First-principles data

r2SCAN ΔSCF gives an O atom (neighbours Ga at 1.83 Å (which has 4 O), In at 2.10 Å (6 O), In at 2.20 Å (6 O)) in amorphous 3:2:1 indium-gallium-zinc oxide (undefected host, quenched structure no. 2) (remark: not checked against measurements; a learned potential made the glass) a core-electron binding energy shift ΔCEBE of O 1s from the O mean in the defect-free film of -0.31 eV.

HSE predicts that interstitial Ga in β-Ga2O3 [C2/m] (charge +2, spin 1/2, about Cs symmetry, nucleus: Ga with 4 O at 1.82 to 2.13 Å and 1 Ga at 2.49 Å, part of the defect and with the most spin) (remark: this charge is never the stable one) has an e²qQ/h for ⁶⁹Ga of -17.9 MHz, an asymmetry parameter η of 0.60, a net unpaired spin inside the atomic Voronoi polyhedron of 0.288 electrons, a l = 0 projected spin population in the atom's PAW sphere of 0.112 electrons, an atomic p spin population ρp (PAW sphere) of 0.099 electrons and a d-orbital spin population in the atom's PAW sphere of 0.024 electrons.

B2GP-PLYP-D3(BJ)//ωB97X-D3(BJ) gives gaseous AlH(PH3) (name: hydrido(phosphine)aluminium) (remark: not checked against measurements) a vertical IP of 7.27 eV, an adiabatic IE of 6.81 eV, an EA_v of 0.11 eV, an adiabatic electron affinity EA_ad of 0.22 eV and an anion vertical electron detachment energy (VEDE) of 0.35 eV.

HSE06-D3(BJ)//r2SCAN+rVV10 gives a neutral In atom on Al's site in H-covered AlN(0001)-2×2 with N adatoms (in-plane supercell area of 1.00 nm²) (remark: r2SCAN+rVV10 missed its lab check) a segregation energy from the fifth atomic layer to the top atomic layer (a covered site) (negative if favourable) of -0.64 eV, a segregation energy from the fifth atomic layer to the top atomic layer (a site that bears an adatom) (negative if favourable) of -1.01 eV and a segregation energy from the fifth atomic layer to the third atomic layer (negative if favourable) of -1.03 eV.

r2SCAN+rVV10 gives the reaction Si-H + HBr → Si-Br + H2 of one molecule with one Si-H bond in hydrogenated amorphous silicon nitride (a-SiN:H, 20 at.% H, Si44N62H26 supercell) (at one 1.48 Å bond picked as typical, with the attacked Si bonded to 2 H and 2 N, and the leaving H to 1 Si, in the product) (remark: the glass is a bond-switching model) a Bader charge on Si at the site of attack of 2.87 e and a net Bader charge on the reacting molecule's Br of -0.70 e.

rev-vdW-DF2 predicts that the band of the antisymmetric Si-H stretch of SiH2 bonded to Ge and Si (mixed with the Si-H stretch of SiH2 bonded to Si; one mode per cell) at the reacting site after the step Si2H6(g) → Si2H5* + H* (at the two atoms of one dimer (bare Si and bare Ge)) on clean Si(001)-2×1 (2.4 nm² cell) (remark: the product may have lower forms) has a harmonic frequency of 2139 cm-1.

ωB97M-V/SMD//B3LYP-D4 gives the third transition state in the aqueous cleavage of the B-N bond of B(OH)2-NHSiH3 (a cluster model of SiBN) by HF2⁻ (3 further explicit waters, etchant at 1 mol/L, associative path; at this point: B-N breaks) a Wiberg bond index of the B–N bond to the leaving group of 0.22, an IAO partial charge of the central B of 0.97 e and a leaving-nitrogen IAO charge of -0.96 e.

RPBE on rescaled r2SCAN geometries predicts that F at a vacancy trap on the Ta sublattice of hexagonal TaN [P-6m2] (F uptake from HF with H2 evolution, at a site bordered by 2 Ta and 4 N, counting the cost of creating the vacancy by moving one Ta to its elemental phase) (remark: not checked against measurements) has a solution energy without ZPE correction of 3.86 eV and an energy of dissolution (r2SCAN ZPVE included) of 3.84 eV.